- hydroxyl-terminated wurtzite ZnO(0001) with bridging OH at a surface density of 5.6 nm⁻², surface O atom (bonded to H and 2 Zn; donating an H bond to O; 0.2 Å above the adsorbate-free surface's top heavy atom) beside reacted iPrOH (split into C3H7O (on Zn) and H (on O)), coverage 0.92 × 10¹⁴ cm⁻²: r2SCAN ΔSCF on r2SCAN+rVV10 geometries (remark: the slab has an unscreened polarization field; other products may be lower) core-hole screening contribution to the O 1s BE shift relative to the substrate signal 0.85 eV